Task: estimate the DFT-r2SCAN result for LuFeSi [#62].
Answer: Debye temperature from elastic wave velocities 353.6 K

Task: estimate the DFT-r2SCAN result for YGa₃N₄ [#25].
Answer: Debye temperature from elastic wave velocities 466.1 K

Q: What does DFT-PBEsol give for MgIr₂Pb₂ [#59]?
A: The Debye temperature from elastic wave velocities is 216.0 K.

Q: What does DFT-r2SCAN give for AgCu2VSe4 [P-42m]?
A: The Debye temperature from elastic wave velocities is 204.3 K.

Task: estimate the DFT-PBEsol result for CuGaClBr₃ [#1].
Answer: Debye temperature from elastic wave velocities 136.5 K

Q: What does DFT-r2SCAN give for Cd₂Zn₂SSe₃ [#156]?
A: The Debye temperature from elastic wave velocities is 227.7 K.

Task: estimate the DFT-r2SCAN result for KTlCdSnS4 [I222].
Answer: Debye temperature from elastic wave velocities 194.4 K

Q: What does DFT (LDA) give for MgCo₂Sn [#123]?
A: The Debye temperature from elastic wave velocities is 440.7 K.